Computed values

At the DFT (r2SCAN) level, La4ZnSi (space group F-43m) shows an average partial charge on lanthanum by Bader partitioning of 0.81 e, an average partial charge on zinc by Bader partitioning of -1.20 e and an average partial charge on silicon by Bader partitioning of -1.85 e.
According to r²SCAN with spin–orbit coupling, ScAgCa2Te4 (space group P2/m) has a hole-band spin splitting of 0.00 meV, a valence-band spin-splitting coefficient α of 0.00 eV Å, a CB spin splitting of 0.00 meV and a spin-splitting coefficient αCB of 0.00 eV Å.
According to DFT (r2SCAN), Ag2Pt3Ni (space group P-3m1) has a computed bandgap energy of 0.00 eV.
At the DFT (r2SCAN) level, InPdNiSc (space group F-43m) shows a density of states at the Fermi level of 0.53 per eV per atom.
At the r²SCAN+rVV10 level, C6H4F2 (difluorobenzene) (space group P21/c) shows an n-type DOS effective mass of 7.8 m₀, an effective density of states for electrons at T = 300 K of 5.5e+20 per cm³, an energy of the next conduction band above the lowest one of 0.00 eV, a mh* of 6.1 m₀, a hole DOS effective mass of 13 m₀ and a NV (300 K) of 1.2e+21 per cm³.
According to r²SCAN+rVV10, Ni2CuBi4 (space group Cmcm) has a L* value of 77, a CIE a* of 2, a b* value of -1 and a chroma C* of 3.
At the r²SCAN+rVV10 shifted to the HSE06 gap level, Cs3Nd2ErSe6 (space group C2/m) shows a refractive index extrapolated to infinite wavelength of 2.29, an optical dielectric constant of 5.23, a n at 589 nm of 2.44, a Δn (long-wavelength limit) of 0.085, a birefringence (λ = 589 nm) of 0.121 and a reciprocal dispersive power of 9.9.
At the r²SCAN+rVV10 level, GaCa3Na3Sb4 (space group P63mc) shows a Ca NQCC (absolute value) of 0.771 MHz, a highest zero-field quadrupole resonance frequency of the Ca nuclei of 0.160 MHz, a gallium electric field gradient (Vzz) of 2.63 ×10²¹ V/m², a Ga quadrupolar asymmetry parameter ηQ of 0.00, a Ga NQCC (absolute value) of 10.9 MHz and a highest zero-field quadrupole resonance frequency of the Ga nuclei of 5.44 MHz.
According to hybrid DFT (HSE06), NiV2O6 (nickel metavanadate) (space group C2/c) has a maximum magnitude of the atomic-sphere moment μ(Ni) of 1.71 μB.
According to r²SCAN+rVV10, InLa2CaN (space group P4/mmm) has an imaginary part of the interband dielectric function at 0.5 eV of 28, an imaginary part of the interband dielectric function at 0.75 eV of 18, an imaginary part of the interband dielectric function at 1 eV of 15, an imaginary part of the interband dielectric function at 1.25 eV of 15, an imaginary part of the interband dielectric function at 1.5 eV of 17 and an imaginary part of the interband dielectric function at 2 eV of 17.
According to DFT (r2SCAN), Hf4Rh7Sn6 (space group Im-3m) has a per-atom electron population of the occupied Sn(5p) states of 2.8 and a tin 5p band centre (filled states only, Fermi level at zero) of -3.94 eV.
At the r²SCAN+U level, double perovskite ReCoBa2O6 shows an avg. Bader vol. (Ba) of 20.9 Å³, an avg. Bader vol. (Co) of 9.1 Å³, an avg. Bader vol. (Re) of 9.1 Å³ and an avg. Bader vol. (O) of 12.1 Å³.
According to DFT (r2SCAN), Al2Au8Cu3 (space group C2/m) has an unscreened plasma frequency of 4.70 eV, a √⟨v_F²⟩ of 6.52 ×10⁵ m/s, a ρ0 × λ of 15.8 ×10⁻¹⁶ Ω m², a lowest Drude plasma frequency of 4.29 eV, a largest principal plasma frequency of 5.17 eV and a ρ0λ along the best axis of 12.9 ×10⁻¹⁶ Ω m².
At the DFT (r2SCAN) level, SnMnAg2S4 (space group I-4) shows an energy above the convex hull of 0.0 meV/atom, a cohesive energy per atom of 3.54 eV/atom, a ρ of 4.55 g/cm³ and a ΔHf (incl. SOC) of -0.531 eV/atom. In the lab, SnMnAg2S4 (orthorhombic) shows a density of 4.55 g/cm³ (calculated from X-ray cell).
At the r²SCAN+U level, Ni2ZnO4 (space group P1) shows a shortest Ni–O bond length of 1.87 Å and a shortest Zn–O bond length of 1.94 Å.
At the r²SCAN+U level, Cs4Fe3F10 (space group Cmce) shows a magnetic moment per atom of 0.00 μB per atom.
At the DFT (r2SCAN) level, In3Pt4Ba2 (space group Cmce) shows an imaginary part of the interband dielectric function at 0.5 eV of 77, an imaginary part of the interband dielectric function at 0.75 eV of 58, an imaginary part of the interband dielectric function at 1 eV of 43, an imaginary part of the interband dielectric function at 1.25 eV of 29, an imaginary part of the interband dielectric function at 1.5 eV of 19 and an imaginary part of the interband dielectric function at 2 eV of 14.
At the DFT (r2SCAN) level, Zn2ZrSc2 (space group Cmcm) shows a rigidity modulus of 42.1 GPa, a Young's modulus E of 108 GPa, a Poisson's ratio of 0.29, a ρ of 5.31 g/cm³, a hydrostatic bulk modulus of 84.5 GPa and a Ranganathan–Ostoja-Starzewski anisotropy index of 1.5.
According to hybrid DFT (HSE06), LaCaLi2F8 (space group I-4) has a computed bandgap energy of 0.00 eV.
According to r²SCAN+rVV10, NiBa2As3 (space group Fmmm) has a Re(ε) at 633 nm of 3.9 and an imaginary part of the dielectric function at 633 nm of 14.
At the r²SCAN+U+rVV10 level, FeCoBrCl4 (space group C2/m) shows a me*[010] of 9.8 m₀.
At the r²SCAN+U level, Ni2CuSbO6 (space group R3) shows a me* (∥ ab) of 6.5 m₀ and an effective mass of electrons along the crystallographic c axis of 26 m₀.
At the DFT (r2SCAN) level, Ta2Ti4C3As3 (space group C2/c) shows a volume per atom of 13.6 Å3/atom.
According to DFT (r2SCAN), Rh6MoMg5 (space group Immm) has a per-atom electron population of the occupied Mo(4d) states of 5.0, a molybdenum 4d band centre (filled states only, Fermi level at zero) of -3.62 eV, a per-atom electron population of the occupied Rh(4d) states of 8.7 and a rhodium 4d band centre (filled states only, Fermi level at zero) of -2.39 eV.
According to DFT (r2SCAN), AuRhNiZr (space group Pmmm) has a stiffness coefficient c11 of 284 GPa, a stiffness coefficient c12 of 154 GPa, a stiffness coefficient c13 of 153 GPa, a stiffness coefficient c22 of 295 GPa, a stiffness coefficient c23 of 146 GPa and a stiffness coefficient c33 of 284 GPa.
According to DFT (r2SCAN), FeZr3 (space group C2/m) has a logarithmic derivative of the magnetic moment with respect to volume of 2.24 and a hydrostatic bulk modulus of 99.0 GPa.
According to DFT (r2SCAN), TlIn3F10 (space group Pmma) has a stiffness coefficient c44 of 29.3 GPa, a stiffness coefficient c55 of 13.0 GPa and a stiffness coefficient c66 of 11.9 GPa.
At the r²SCAN+rVV10 level, C18H8F2S2 (space group P21/c) shows an average partial charge on carbon by Bader partitioning of 0.02 e, an average partial charge on hydrogen by Bader partitioning of 0.06 e, an average partial charge on sulfur by Bader partitioning of 0.23 e and an average partial charge on fluorine by Bader partitioning of -0.69 e.
According to r²SCAN+rVV10 shifted to the HSE06 gap, NpY2Na2S6 (space group C2/m) has a direct-transition absorption onset at α = 1 × 10⁴ cm⁻¹ of 3.19 eV, a computed onset energy in excess of the band gap Eg of 0.22 eV, a direct-transition absorption onset at α = 10 × 10⁴ cm⁻¹ of 3.97 eV, an α_direct at λ = 589 nm of 0.00 per μm and a η_max of an ideal 0.5 μm thick solar cell (direct transitions only) of 2.1 %.
At the r²SCAN+rVV10 level, SnCs2Sb (space group Pmc21) shows a per-atom electron population of the occupied Cs(5p) states of 6.0, a DOS-weighted average of E − E_VBM over occupied Cs 5p states of -10.48 eV, a per-atom electron population of the occupied Sn(5s) states of 1.7, a DOS-weighted average of E − E_VBM over occupied Sn 5s states of -6.99 eV, a per-atom electron population of the occupied Sn(5p) states of 2.7 and a DOS-weighted average of E − E_VBM over occupied Sn 5p states of -2.57 eV.
At the hybrid DFT (HSE06) level, MnPbNaBr5 (space group C2/c) shows a maximum magnitude of the atomic-sphere moment μ(Mn) of 4.43 μB.
At the DFT (r2SCAN) level, Fe6ScGe6 (space group P6/mmm) shows a bulk modulus of 133 GPa.